Relaxed structures from a DFT study of interstitial H near the interface of Al2O3 on As-terminated GaAs(001)

They can include metastable forms and reference structures, such as a clean host or a free molecule. Learned potentials proposed many of the starting structures, and made any amorphous part.

A periodic cell (Al56As56Ga48H5O78, charge +1), relaxed in r2SCAN:
243
Lattice="11.3358 0 0 0 11.3358 0 -0.0883 -0.3394 31.3893" pbc="T T T"
As 9.595 3.45 0.038
H 2.988 2.917 0.212
As 4.089 3.959 0.345
As 1.12 6.511 0.288
As 7.499 7.245 0.318
As 0.851 0.355 0.37
H 0.067 5.452 0.559
As 10.303 9.99 0.569
As 4.845 10.142 0.742
As 6.554 0.579 0.933
Ga 8.569 5.249 1.423
Ga 11.128 2.513 1.63
Ga 2.723 5.362 1.804
Ga 0.028 8.046 1.833
Ga 5.422 2.629 1.926
Ga 5.89 8.177 1.895
Ga 2.732 10.981 1.896
Ga 8.573 10.937 2.094
As 1.327 3.839 3.143
As 7.1 3.973 3.082
As 9.829 6.663 3.137
As 4.248 6.79 3.135
As 4.085 1.124 3.327
As 9.934 1.157 3.313
As 1.425 9.469 3.278
As 7.146 9.532 3.462
Ga 8.432 2.567 4.636
Ga 5.653 5.335 4.554
Ga 11.278 5.287 4.57
Ga 2.698 2.545 4.715
Ga 8.549 8.039 4.74
Ga 2.862 8.1 4.686
Ga 0 10.97 4.66
Ga 5.609 11.02 4.696
As 4.221 3.946 6.024
As 1.391 6.677 6.025
As 1.366 1.055 6.108
As 7.051 1.112 6.053
As 9.876 3.928 6.063
As 7.034 6.691 6.082
As 9.935 9.545 6.076
As 4.217 9.573 6.089
Ga 5.622 2.523 7.46
Ga 11.272 2.48 7.489
Ga 2.808 5.317 7.487
Ga 8.462 5.308 7.506
Ga 0.015 8.123 7.467
Ga 5.646 8.156 7.487
Ga 2.805 10.989 7.518
Ga 8.479 10.987 7.457
As 4.236 1.095 8.888
As 9.873 1.061 8.904
As 1.381 3.888 8.889
As 7.04 3.898 8.905
As 9.899 6.743 8.879
As 4.219 6.75 8.897
As 1.394 9.541 8.9
As 7.068 9.576 8.887
Ga 2.808 2.488 10.319
Ga 8.455 2.483 10.32
Ga 5.645 5.345 10.31
Ga 11.294 5.312 10.296
Ga 2.809 8.152 10.334
Ga 8.486 8.151 10.305
Ga 11.294 10.948 10.302
Ga 5.665 11.022 10.301
As 1.388 1.029 11.687
As 4.228 3.941 11.715
As 9.84 3.942 11.718
As 1.384 6.704 11.721
As 7.084 6.734 11.739
As 4.236 9.609 11.697
As 9.866 9.557 11.746
As 7.081 1.068 11.76
Ga 11.252 2.45 13.018
Ga 5.687 2.567 13.113
Ga 11.265 8.082 13.115
Ga 5.68 8.217 13.079
Ga 2.831 11.002 13.149
Ga 2.797 5.312 13.171
Ga 8.453 5.326 13.248
Ga 8.487 10.982 13.216
As 1.355 3.768 14.447
As 9.947 1.097 14.545
As 4.259 1.188 14.491
As 4.284 6.816 14.501
As 1.375 9.494 14.469
As 7.033 9.543 14.613
As 7.038 3.887 14.69
As 9.92 6.721 14.667
Ga 11.23 5.03 15.926
Ga 2.818 8.17 15.923
Ga 0.105 10.984 15.903
Ga 5.655 11.125 15.908
Ga 2.801 2.496 15.994
Ga 5.495 5.32 16.013
Ga 8.537 2.433 16.092
Ga 8.554 8.228 16.095
As 1.928 6.055 17.03
As 9.562 10.16 17.132
As 3.682 10.205 17.151
As 1.839 0.622 17.404
As 3.722 4.34 17.436
As 10.118 3.589 17.527
As 7.077 6.708 17.457
As 7.032 1.019 17.551
H 5.933 2.101 17.73
H 1.452 6.284 18.45
Al 8.691 5.225 18.588
Al 10.026 9.868 19.394
Al 4.229 10.313 19.481
Al 6.398 7.475 19.631
O 9.741 6.125 19.681
O 10.886 8.358 19.945
O 5.09 8.817 20.009
O 5.297 0.322 20.098
O 8.401 10.166 20.119
Al 7.257 0.165 20.23
O 8.167 4.377 20.175
O 5.069 6.335 20.193
O 2.571 10.333 20.199
O 2.721 1.993 20.291
O 2.215 7.52 20.252
Al 1.463 0.592 20.398
O 5.481 3.245 20.375
Al 1.173 9.096 20.383
O 0.046 10.679 20.416
O 8.246 1.63 20.564
Al 4.435 1.815 20.58
O 0.253 1.989 20.611
Al 3.946 7.619 20.64
O 0.351 4.66 20.677
O 2.825 4.674 20.719
Al 7.233 3.094 20.817
Al 1.563 5.923 20.811
O 7.732 7.771 20.752
Al 1.532 3.288 20.937
Al 4.594 4.768 20.868
Al 9.885 4.782 20.923
Al 9.584 7.443 20.893
Al 9.976 1.674 21.278
Al 7.867 9.269 21.813
O 9.686 3.282 22.065
O 9.591 8.924 22.14
O 7.189 10.948 22.117
O 9.775 6.097 22.161
O 1.044 9.063 22.162
O 1.731 0.641 22.3
O 4.394 1.69 22.364
O 3.8 7.786 22.385
Al 10.917 10.145 22.379
O 10.121 0.424 22.507
O 4.931 4.938 22.537
O 6.986 2.892 22.61
O 1.465 6.35 22.57
O 1.536 3.463 22.927
Al 3.343 0.394 23.017
Al 2.11 7.962 22.978
O 4.132 10.279 23.048
O 6.698 8.552 23.152
Al 4.962 8.845 23.242
Al 8.577 3.057 23.412
Al 5.543 2.354 23.49
Al 1.334 1.823 23.602
Al 7.556 0.186 23.752
Al 1.416 5.061 23.773
Al 9.589 5.952 23.878
Al 4.73 5.189 24.185
O 11.215 10.34 24.184
O 8.624 1.55 24.25
O 8.509 4.538 24.315
O 6.039 0.886 24.434
O 8.733 7.373 24.447
O 2.736 1.125 24.525
Al 10.059 0.414 24.562
O -0.042 1.815 24.643
O 8.673 10.402 24.578
O 4.964 3.476 24.715
O 11.152 5.384 24.651
O 2.965 5.492 24.711
O 2.074 8.449 24.658
Al 6.745 7.69 24.794
O 4.94 8.259 24.913
O 6.239 5.943 25.019
Al 9.11 8.864 25.338
Al 0.767 9.47 25.37
Al 7.544 4.922 25.772
Al 3.482 8.956 25.807
Al 5.6 0.293 26.066
O 4.21 10.579 26.056
Al 2.783 0.505 26.218
O 7.555 8.506 26.255
O 10.712 8.704 26.26
Al -0.03 1.977 26.441
O 1.875 10.284 26.396
O 10.286 0.497 26.506
Al 4.901 3.316 26.454
Al 10.838 5.118 26.488
Al 2.815 5.884 26.491
O 8.994 5.636 26.576
O 4.501 1.589 26.814
O 1.698 1.854 26.846
O 6.627 3.763 26.816
O 3.239 7.584 26.948
O 6.994 -0.015 26.957
O 10.583 3.467 26.96
O 1.161 5.565 26.954
O 3.985 4.675 27.075
Al 7.677 8.391 27.986
Al 11.078 8.644 28.079
Al 10.304 0.276 28.277
Al 8.824 5.656 28.358
O 7.408 6.718 28.472
Al 1.737 2.303 28.634
Al 6.845 3.512 28.644
O 10.534 5.54 28.623
O 1.022 7.607 28.642
O 9.373 8.578 28.6
Al 6.935 0.102 28.675
O 11.169 1.742 28.705
Al 2.936 7.694 28.738
O 0.145 10.286 28.657
Al 4.395 1.325 28.764
O 3.511 2.878 28.846
O 8.495 3.999 28.814
O 6.223 1.902 28.935
Al 1.004 5.72 28.922
O 5.132 -0.279 29
O 2.598 0.697 28.982
Al 10.514 3.506 29.038
Al 3.941 4.549 29.015
O 8.784 -0.021 29.131
O 1.002 3.87 29.145
O 2.847 5.922 29.065
O 5.697 4.815 29.226
O 7.083 9.501 29.248
O 4.846 7.736 29.275
O 2.941 9.358 29.393
Al 1.702 10.629 29.555
Al 6.103 6.514 29.731
Al 4.765 9.491 29.746
Al 8.787 9.685 29.969
H 6.807 0.481 30.865

A periodic cell (Al56As56Ga48H5O78, charge -1), relaxed in r2SCAN:
243
Lattice="11.3358 0 0 0 11.3358 0 -0.0883 -0.3394 31.3893" pbc="T T T"
As 1.711 1.17 0.017
As 9.599 3.417 0.044
H 3.119 3.048 0.218
As 1.078 6.541 0.269
As 7.463 7.152 0.298
As 4.175 4.157 0.373
As 10.267 10.131 0.439
H 0.059 5.471 0.605
As 4.941 10.156 0.725
As 6.608 0.629 0.897
Ga 11.299 2.405 1.427
Ga 8.601 5.243 1.41
Ga 11.234 8.22 1.64
Ga 2.898 11.225 1.717
Ga 2.729 5.467 1.8
Ga 5.513 2.718 1.862
Ga 5.94 8.197 1.879
Ga 8.616 10.917 1.997
As 1.466 9.638 3.035
As 1.348 3.873 3.074
As 7.162 4.021 3.088
As 9.884 6.727 3.079
As 4.265 6.875 3.133
As 9.993 1.184 3.194
As 4.206 1.22 3.305
As 7.187 9.573 3.437
Ga -0.003 5.35 4.491
Ga 5.684 5.4 4.519
Ga 2.852 8.278 4.548
Ga 0.061 11.03 4.53
Ga 2.746 2.615 4.642
Ga 8.542 2.597 4.562
Ga 8.605 8.085 4.685
Ga 5.681 11.083 4.66
As 1.439 6.784 5.935
As 1.408 1.11 6.037
As 7.134 1.17 6.014
As 4.261 4.003 5.99
As 9.936 3.991 6.017
As 7.079 6.751 6.048
As 10.004 9.608 6.008
As 4.243 9.654 6.037
Ga -0.012 2.534 7.425
Ga 5.676 2.572 7.404
Ga 2.845 5.408 7.408
Ga 0.056 8.182 7.404
Ga 5.673 8.219 7.424
Ga 8.545 11.035 7.4
Ga 8.505 5.355 7.455
Ga 2.837 11.058 7.463
As 4.277 1.152 8.849
As 1.426 3.958 8.833
As 9.94 6.797 8.836
As 7.109 9.631 8.837
As 9.925 1.115 8.866
As 7.082 3.948 8.872
As 4.257 6.811 8.859
As 1.432 9.597 8.861
Ga 8.495 2.526 10.279
Ga 2.845 2.552 10.266
Ga -0.007 5.359 10.25
Ga 5.678 5.395 10.268
Ga 2.842 8.206 10.293
Ga 8.518 8.198 10.256
Ga -0.004 10.997 10.264
Ga 5.703 11.069 10.254
As 1.424 1.084 11.652
As 7.116 1.111 11.73
As 4.261 3.99 11.689
As 9.875 3.986 11.69
As 1.414 6.751 11.691
As 7.117 6.782 11.709
As 9.896 9.602 11.715
As 4.274 9.656 11.668
Ga 11.278 2.486 12.993
Ga 5.715 2.603 13.083
Ga 2.822 5.355 13.142
Ga 11.288 8.122 13.088
Ga 5.712 8.259 13.054
Ga 2.86 11.048 13.113
Ga 8.479 5.367 13.217
Ga 8.513 11.016 13.19
As 1.376 3.809 14.426
As 1.399 9.538 14.443
As 9.969 1.128 14.529
As 4.286 1.224 14.47
As 4.314 6.856 14.481
As 7.057 9.581 14.606
As 7.063 3.924 14.668
As 9.938 6.763 14.654
Ga 5.672 -0.172 15.903
Ga 11.244 5.066 15.911
Ga 2.844 8.211 15.897
Ga 0.133 11.022 15.894
Ga 2.816 2.525 15.969
Ga 5.514 5.35 15.997
Ga 8.546 2.457 16.077
Ga 8.57 8.264 16.099
As 1.947 6.096 17.003
As 9.6 10.185 17.148
As 3.696 10.241 17.154
As 1.862 0.66 17.392
As 3.733 4.372 17.417
As 10.134 3.611 17.51
As 7.092 6.716 17.47
As 7.036 1.053 17.556
H 5.938 2.136 17.721
H 1.491 6.343 18.422
Al 8.683 5.2 18.611
Al 9.988 9.853 19.425
Al 4.185 10.296 19.508
Al 6.352 7.446 19.642
O 9.723 6.083 19.724
O 10.832 8.333 19.958
O 5.035 8.784 20.011
O 5.268 0.295 20.139
O 8.349 10.127 20.126
O 8.144 4.33 20.186
O 5.021 6.303 20.197
O 2.519 10.292 20.221
Al 7.22 0.129 20.294
O 2.159 7.461 20.287
O 2.681 1.935 20.367
O 5.441 3.205 20.431
Al 1.119 9.051 20.415
Al 1.431 0.543 20.532
O 0.011 10.644 20.466
O 8.211 1.591 20.602
Al 4.395 1.772 20.663
O 0.22 1.94 20.686
O 0.32 4.605 20.737
Al 3.897 7.587 20.659
O 2.793 4.615 20.768
O 7.685 7.728 20.771
Al 7.204 3.06 20.854
Al 4.562 4.741 20.908
Al 1.534 5.862 20.879
Al 9.544 7.407 20.924
Al 1.498 3.232 21.037
Al 9.853 4.742 20.971
Al 9.938 1.629 21.339
Al 7.813 9.215 21.848
O 9.639 3.242 22.104
O 7.159 10.904 22.147
O 9.739 6.063 22.197
O 9.54 8.88 22.155
O 0.987 9.003 22.191
O 1.7 0.61 22.408
O 4.34 1.664 22.442
O 3.748 7.762 22.399
Al 10.863 10.094 22.433
O 10.06 0.364 22.543
O 6.954 2.856 22.643
O 4.905 4.972 22.563
O 1.441 6.287 22.626
O 1.509 3.415 23.017
Al 2.064 7.91 23.012
O 4.11 10.261 23.011
Al 3.309 0.364 23.155
O 6.637 8.514 23.166
Al 4.9 8.818 23.272
Al 5.527 2.304 23.538
Al 8.543 3.015 23.466
Al 1.313 1.781 23.749
Al 7.52 0.128 23.796
Al 1.391 5.023 23.87
Al 9.559 5.922 23.923
Al 4.694 5.167 24.22
O 11.164 10.28 24.224
O 8.573 1.499 24.288
O 8.47 4.511 24.335
O 5.993 0.821 24.45
O 8.687 7.348 24.452
Al 10.013 0.36 24.64
O 8.631 10.343 24.609
O 2.684 1.04 24.67
O 11.211 1.775 24.698
O 4.955 3.455 24.722
O 11.112 5.36 24.697
O 2.022 8.38 24.682
O 2.95 5.449 24.776
Al 6.68 7.667 24.82
O 4.88 8.244 24.936
O 6.197 5.923 25.047
Al 9.059 8.809 25.39
Al 0.706 9.382 25.403
Al 7.52 4.918 25.796
Al 3.404 8.927 25.874
Al 5.539 0.244 26.092
O 4.157 10.536 26.134
O 7.492 8.458 26.27
O 10.655 8.636 26.3
O 1.829 10.161 26.421
Al 2.679 0.446 26.48
O 10.231 0.431 26.547
Al 11.213 1.957 26.525
Al 4.917 3.289 26.462
Al 10.797 5.105 26.565
O 8.952 5.649 26.586
Al 2.808 5.803 26.593
O 4.539 1.591 26.83
O 6.638 3.729 26.803
O 6.954 -0.082 26.946
O 1.603 1.945 26.851
O 10.464 3.45 26.988
O 1.136 5.511 26.97
O 3.23 7.522 26.984
O 3.945 4.553 27.137
Al 7.61 8.32 28
Al 11.035 8.586 28.146
Al 10.252 0.181 28.332
O 2.658 0.487 28.442
Al 8.789 5.654 28.376
O 7.332 6.651 28.465
Al 6.845 3.472 28.635
O 10.507 5.564 28.583
O 9.303 8.507 28.608
Al 6.919 0.067 28.667
Al 4.404 1.272 28.712
O 11.093 1.684 28.686
Al 1.683 2.229 28.708
O 1.014 7.566 28.666
O 0.14 10.233 28.684
O 8.478 3.993 28.826
Al 2.934 7.636 28.782
O 6.236 1.864 28.908
O 5.137 -0.302 29.036
O 3.446 2.745 28.987
Al 0.974 5.677 28.966
O 2.824 5.841 29.045
O 8.708 -0.134 29.126
Al 10.448 3.456 29.061
O 0.928 3.826 29.147
Al 3.902 4.432 29.143
O 5.672 4.726 29.193
O 6.966 9.402 29.249
O 4.812 7.646 29.313
O 2.976 9.308 29.412
Al 1.767 10.621 29.478
Al 4.836 9.425 29.741
Al 6.05 6.408 29.755
Al 8.665 9.559 30.046
H 6.887 0.498 30.833

A periodic cell (Al56As56Ga48H5O78, charge +1), relaxed in r2SCAN:
243
Lattice="11.3358 0 0 0 11.3358 0 -0.0883 -0.3394 31.3893" pbc="T T T"
As 9.651 3.524 0.039
H 2.951 2.972 0.263
As 7.511 7.286 0.299
As 0.855 0.368 0.357
As 4.06 4.008 0.351
As 1.717 7.123 0.386
As 10.309 10.001 0.577
As 4.844 10.159 0.738
As 6.557 0.601 0.915
Ga 8.626 5.314 1.408
Ga 11.17 2.566 1.619
Ga 2.782 5.46 1.85
Ga 5.447 2.675 1.901
Ga 0.101 8.112 1.891
Ga 5.915 8.218 1.9
Ga 2.743 11.018 1.893
Ga 8.594 10.984 2.085
As 1.36 3.906 3.127
As 7.133 4.022 3.057
As 9.881 6.705 3.124
As 4.318 6.836 3.194
As 4.111 1.172 3.31
As 9.964 1.208 3.299
As 1.454 9.552 3.338
As 7.176 9.579 3.456
Ga 8.46 2.615 4.618
Ga 11.311 5.327 4.574
Ga 5.717 5.373 4.578
Ga 2.737 2.605 4.699
Ga 8.594 8.093 4.727
Ga 2.901 8.156 4.709
Ga 0.024 11.047 4.686
Ga 5.636 11.069 4.689
As 7.082 1.158 6.044
As 4.261 3.989 6.026
As 1.423 6.72 6.028
As 1.404 1.126 6.113
As 9.903 3.969 6.061
As 7.093 6.739 6.088
As 4.257 9.627 6.101
As 9.966 9.595 6.08
Ga 11.3 2.53 7.494
Ga 5.653 2.559 7.459
Ga 8.502 5.348 7.514
Ga 2.839 5.356 7.487
Ga 0.043 8.165 7.467
Ga 5.685 8.197 7.487
Ga 2.834 11.04 7.519
Ga 8.502 11.029 7.456
As 4.266 1.135 8.893
As 9.9 1.1 8.901
As 1.41 3.931 8.893
As 7.07 3.936 8.904
As 4.252 6.789 8.893
As 9.933 6.781 8.884
As 1.423 9.583 8.896
As 7.098 9.616 8.89
Ga 2.832 2.523 10.319
Ga 8.48 2.516 10.319
Ga -0.014 5.348 10.302
Ga 5.67 5.377 10.308
Ga 2.835 8.188 10.329
Ga 8.511 8.184 10.306
Ga -0.019 10.981 10.299
Ga 5.689 11.054 10.303
As 1.41 1.061 11.685
As 4.252 3.973 11.715
As 9.864 3.973 11.718
As 1.41 6.738 11.721
As 7.107 6.764 11.738
As 4.258 9.64 11.697
As 9.89 9.588 11.744
As 7.104 1.099 11.76
Ga 11.27 2.475 13.017
Ga 5.704 2.591 13.112
Ga 11.283 8.109 13.114
Ga 5.697 8.242 13.077
Ga 2.847 11.029 13.147
Ga 2.816 5.339 13.17
Ga 8.47 5.351 13.247
Ga 8.505 11.005 13.213
As 1.373 3.792 14.444
As 9.963 1.117 14.542
As 4.274 1.212 14.49
As 4.301 6.84 14.499
As 1.39 9.519 14.466
As 7.049 9.565 14.61
As 7.054 3.909 14.688
As 9.937 6.745 14.666
Ga 11.243 5.05 15.923
Ga 2.831 8.19 15.919
Ga 0.117 11.003 15.902
Ga 5.667 11.144 15.904
Ga 2.813 2.515 15.994
Ga 5.507 5.338 16.009
Ga 8.547 2.446 16.087
Ga 8.564 8.247 16.093
As 1.939 6.074 17.026
As 3.691 10.222 17.144
As 9.573 10.178 17.131
As 1.848 0.638 17.403
As 3.734 4.36 17.434
As 7.042 1.03 17.549
As 10.132 3.598 17.518
As 7.082 6.719 17.453
H 5.942 2.111 17.732
H 1.462 6.3 18.447
Al 8.684 5.216 18.575
Al 10.015 9.856 19.393
Al 4.217 10.297 19.479
Al 6.381 7.461 19.628
O 9.728 6.112 19.675
O 10.871 8.344 19.942
O 5.071 8.8 20.008
O 5.289 0.303 20.094
O 8.385 10.143 20.114
Al 7.245 0.145 20.232
O 8.157 4.355 20.158
O 5.056 6.319 20.19
O 2.556 10.315 20.192
O 2.708 1.975 20.293
O 2.201 7.502 20.256
Al 1.451 0.574 20.398
O 5.468 3.223 20.367
Al 1.16 9.078 20.383
O 0.034 10.662 20.419
O 8.236 1.607 20.563
Al 4.422 1.794 20.578
O 0.24 1.97 20.61
Al 3.932 7.601 20.646
O 0.336 4.641 20.676
O 2.808 4.655 20.715
Al 7.221 3.073 20.805
Al 1.548 5.905 20.809
O 7.712 7.751 20.756
Al 1.518 3.268 20.936
Al 4.579 4.747 20.854
Al 9.87 4.762 20.91
Al 9.566 7.427 20.886
Al 9.965 1.652 21.277
Al 7.846 9.245 21.816
O 9.67 3.262 22.059
O 9.75 6.078 22.146
O 9.573 8.903 22.137
O 7.173 10.925 22.115
O 1.031 9.042 22.164
O 1.715 0.62 22.3
O 4.378 1.666 22.361
O 3.783 7.759 22.393
Al 10.902 10.121 22.377
O 10.108 0.401 22.508
O 4.918 4.91 22.525
O 6.969 2.864 22.599
O 1.448 6.328 22.568
O 1.52 3.439 22.927
Al 3.326 0.372 23.018
Al 2.092 7.939 22.983
O 4.112 10.256 23.042
O 6.672 8.534 23.16
Al 4.935 8.823 23.257
Al 8.558 3.029 23.402
Al 5.528 2.33 23.484
Al 1.317 1.798 23.604
Al 7.534 0.161 23.752
Al 1.399 5.037 23.767
Al 9.554 5.93 23.856
O 8.604 1.525 24.246
Al 4.712 5.163 24.171
O 11.189 10.303 24.185
O 8.478 4.514 24.298
O 6.018 0.861 24.433
O 8.709 7.351 24.439
O 2.718 1.099 24.527
Al 10.038 0.384 24.556
O -0.062 1.779 24.641
O 11.116 5.352 24.619
O 8.65 10.376 24.574
O 4.952 3.452 24.708
O 2.954 5.469 24.704
O 2.051 8.412 24.668
Al 6.72 7.669 24.798
O 4.913 8.236 24.929
O 6.213 5.921 25.011
Al 9.09 8.839 25.334
Al 0.742 9.436 25.373
Al 7.512 4.893 25.756
Al 3.45 8.926 25.838
Al 5.577 0.267 26.066
O 4.187 10.554 26.063
Al 2.759 0.475 26.222
O 7.538 8.479 26.253
O 10.687 8.67 26.265
Al -0.058 1.937 26.44
Al 4.883 3.291 26.448
Al 10.79 5.073 26.434
O 1.853 10.253 26.394
O 10.262 0.456 26.505
Al 2.817 5.859 26.486
O 8.962 5.605 26.555
O 4.481 1.566 26.812
O 1.672 1.83 26.837
O 6.608 3.737 26.811
O 10.548 3.432 26.935
O 1.136 5.519 26.879
O 6.973 -0.042 26.955
O 3.206 7.553 26.984
O 3.968 4.639 27.08
Al 7.656 8.36 27.985
Al 11.047 8.603 28.086
Al 10.277 0.233 28.279
Al 8.798 5.627 28.337
O 7.379 6.685 28.46
Al 1.714 2.268 28.622
Al 6.827 3.484 28.639
O 10.512 5.511 28.582
O 0.973 7.534 28.642
O 9.347 8.536 28.612
Al 6.915 0.064 28.675
O 11.136 1.711 28.692
Al 0.98 5.648 28.75
O 0.124 10.244 28.658
Al 4.376 1.293 28.755
O 8.48 3.969 28.803
Al 2.893 7.641 28.807
O 2.576 0.661 28.947
O 6.203 1.875 28.929
O 3.484 2.839 28.862
O 5.112 -0.308 28.999
Al 10.48 3.477 29.022
O 2.782 5.848 29.034
O 8.759 -0.07 29.137
O 0.969 3.843 29.102
Al 3.922 4.505 29.053
O 5.683 4.786 29.234
O 7.05 9.464 29.241
O 4.803 7.687 29.311
O 2.921 9.341 29.36
Al 1.684 10.601 29.548
Al 6.087 6.487 29.739
Al 4.733 9.46 29.742
Al 8.752 9.633 29.993
H 6.816 0.483 30.845
H 0.656 5.802 31.088

A periodic cell (Al56As56Ga48H5O78, charge -1), relaxed in r2SCAN:
243
Lattice="11.3358 0 0 0 11.3358 0 -0.0883 -0.3394 31.3893" pbc="T T T"
As 9.658 3.42 0.035
As 3.701 3.571 0.262
As 1.094 6.516 0.251
As 7.451 7.133 0.346
As 1.423 0.816 0.355
H 0.053 5.431 0.474
As 10.007 9.849 0.547
H 0.24 11.106 0.534
As 4.924 10.117 0.724
As 6.579 0.586 0.93
Ga 8.534 5.179 1.403
Ga 11.26 2.518 1.586
Ga 2.707 5.286 1.681
Ga 11.229 8.064 1.72
Ga 5.41 2.667 1.76
Ga 5.897 8.133 1.886
Ga 2.905 11.053 1.901
Ga 8.521 10.875 2.097
As 7.087 3.923 3.051
As 9.822 6.618 3.12
As 4.218 6.735 3.068
As 1.418 9.495 3.127
As 9.961 1.124 3.23
As 1.34 3.858 3.163
As 4.212 1.162 3.344
As 7.104 9.497 3.493
Ga 5.647 5.317 4.501
Ga 8.463 2.515 4.57
Ga 11.273 5.284 4.563
Ga 2.817 8.1 4.568
Ga 0.021 10.955 4.575
Ga 2.73 2.528 4.681
Ga 8.555 8.013 4.709
Ga 5.63 11.011 4.723
As 4.235 3.937 6.012
As 9.868 3.899 6.038
As 1.393 6.688 5.997
As 4.184 9.544 6.044
As 9.957 9.534 6.034
As 1.375 1.035 6.066
As 7.093 1.095 6.056
As 7.031 6.665 6.056
Ga 5.64 2.508 7.434
Ga 11.28 2.46 7.447
Ga 2.814 5.319 7.449
Ga 0.017 8.118 7.438
Ga 5.634 8.14 7.439
Ga 8.509 10.964 7.434
Ga 8.458 5.282 7.476
Ga 2.799 10.966 7.481
As 9.891 1.045 8.893
As 4.24 1.075 8.86
As 1.385 3.879 8.857
As 7.044 3.883 8.9
As 4.221 6.742 8.882
As 9.898 6.727 8.854
As 1.392 9.53 8.89
As 7.069 9.557 8.854
Ga 2.813 2.477 10.284
Ga 8.464 2.464 10.302
Ga 5.646 5.335 10.292
Ga 11.295 5.297 10.269
Ga 2.81 8.142 10.317
Ga 8.483 8.134 10.277
Ga 11.3 10.935 10.293
Ga 5.672 11.005 10.272
As 1.396 1.022 11.674
As 7.085 1.051 11.747
As 4.228 3.928 11.699
As 9.842 3.93 11.706
As 1.38 6.691 11.709
As 7.084 6.725 11.728
As 9.863 9.542 11.733
As 4.243 9.597 11.684
Ga 11.254 2.437 13.005
Ga 5.688 2.554 13.097
Ga 11.259 8.07 13.107
Ga 5.684 8.207 13.074
Ga 2.838 10.994 13.133
Ga 2.798 5.3 13.155
Ga 8.45 5.316 13.234
Ga 8.489 10.965 13.208
As 1.354 3.76 14.435
As 9.95 1.082 14.538
As 4.261 1.179 14.482
As 4.286 6.803 14.497
As 1.381 9.483 14.456
As 7.032 9.532 14.618
As 7.034 3.88 14.681
As 9.904 6.717 14.668
Ga 11.226 5.027 15.909
Ga 2.829 8.17 15.919
Ga 0.113 10.97 15.897
Ga 5.657 11.124 15.908
Ga 2.797 2.486 15.982
Ga 5.485 5.302 16.02
Ga 8.534 2.425 16.08
Ga 8.535 8.218 16.121
As 1.919 6.056 17.015
As 9.583 10.137 17.144
As 3.697 10.195 17.162
As 1.849 0.61 17.392
As 3.7 4.332 17.436
As 7.039 1.017 17.546
As 10.117 3.589 17.509
As 7.044 6.689 17.506
H 5.942 2.105 17.719
H 1.44 6.284 18.435
Al 8.698 5.219 18.595
Al 10.041 9.854 19.417
Al 4.239 10.278 19.511
O 9.742 6.124 19.692
Al 6.395 7.409 19.722
O 10.904 8.342 19.962
O 5.07 8.751 20.025
O 5.305 0.309 20.096
O 8.409 10.15 20.117
O 8.182 4.358 20.162
O 2.235 7.508 20.238
O 2.574 10.328 20.19
Al 7.269 0.145 20.28
O 2.72 2.001 20.272
Al 1.474 0.585 20.431
O 5.476 3.264 20.423
O 5.123 6.276 20.445
Al 1.191 9.089 20.403
O 0.063 10.668 20.415
O 8.252 1.622 20.563
Al 4.437 1.812 20.58
O 0.255 1.978 20.615
O 0.355 4.645 20.634
Al 3.941 7.572 20.713
Al 7.242 3.087 20.822
O 2.841 4.695 20.812
Al 1.548 5.926 20.795
O 7.749 7.759 20.785
Al 9.888 4.773 20.932
Al 9.597 7.435 20.919
Al 1.53 3.28 20.959
Al 4.592 4.717 21.131
Al 9.981 1.675 21.293
Al 7.873 9.256 21.855
O 9.693 3.285 22.072
O 9.606 8.919 22.144
O 7.207 10.939 22.113
O 9.745 6.075 22.176
O 1.062 9.069 22.178
O 1.765 0.641 22.301
O 4.39 1.727 22.35
O 3.764 7.741 22.447
Al 10.93 10.139 22.401
O 10.134 0.415 22.499
O 1.33 6.385 22.516
O 7.011 2.93 22.599
O 4.855 4.573 22.844
O 1.48 3.46 22.907
O 4.16 10.274 22.929
Al 3.402 0.412 23.034
Al 2.071 7.931 23.036
O 6.682 8.541 23.152
Al 4.942 8.836 23.264
Al 5.45 2.62 23.449
Al 8.573 3.082 23.429
Al 1.343 1.816 23.607
Al 7.516 0.24 23.748
Al 1.316 5.081 23.72
Al 9.551 5.963 23.905
O 8.633 1.565 24.238
O 11.199 10.344 24.201
O 6.01 0.957 24.351
O 8.504 4.539 24.363
O 2.747 1.14 24.513
O 8.767 7.424 24.45
Al 10.043 0.424 24.562
O -0.05 1.813 24.629
Al 4.609 5.094 24.579
O 2.768 5.644 24.592
O 8.653 10.428 24.562
O 11.109 5.403 24.659
O 2.068 8.528 24.682
Al 6.747 7.692 24.807
O 4.94 3.353 24.932
O 4.934 8.274 24.935
O 6.297 5.962 25.005
Al 9.125 8.91 25.357
Al 0.779 9.552 25.425
Al 7.515 4.928 25.83
Al 3.496 9.029 25.817
Al 5.611 0.391 25.988
O 4.244 10.626 25.968
Al 2.849 0.591 26.228
O 7.562 8.534 26.251
O 10.735 8.777 26.314
Al -0.04 2.006 26.428
Al 2.747 6.056 26.396
O 1.894 10.398 26.42
O 10.3 0.51 26.517
O 4.177 5.078 26.477
Al 10.829 5.159 26.509
O 8.991 5.669 26.606
Al 4.747 3.422 26.711
O 4.49 1.563 26.814
O 1.708 1.969 26.761
O 6.994 0.078 26.907
O 6.583 3.841 26.921
O 10.586 3.501 26.953
O 1.152 5.635 26.965
O 3.176 7.711 26.969
Al 7.686 8.396 27.975
Al 11.111 8.714 28.152
Al 10.329 0.311 28.302
O 3.74 3.182 28.405
Al 8.84 5.689 28.392
Al 1.776 2.418 28.514
O 7.412 6.741 28.497
Al 6.948 0.173 28.625
O 10.561 5.552 28.639
O 9.377 8.628 28.592
Al 4.47 1.428 28.715
O 11.215 1.788 28.665
Al 6.84 3.591 28.699
O 1.054 7.651 28.693
O 0.21 10.364 28.736
Al 2.981 7.738 28.769
O 2.702 0.889 28.861
O 8.504 4.045 28.866
Al 1.055 5.768 28.927
O 5.161 -0.197 28.999
O 6.258 1.959 28.957
O 8.777 0.002 29.101
Al 10.546 3.545 29.062
O 1.064 3.915 29.128
O 2.922 5.918 29.057
O 7.036 9.519 29.191
O 5.665 4.852 29.305
O 4.853 7.788 29.275
O 2.993 9.46 29.364
Al 1.828 10.803 29.537
Al 3.923 4.516 29.624
Al 6.085 6.543 29.746
Al 4.838 9.553 29.713
Al 8.713 9.708 29.964
H 6.929 0.387 30.873
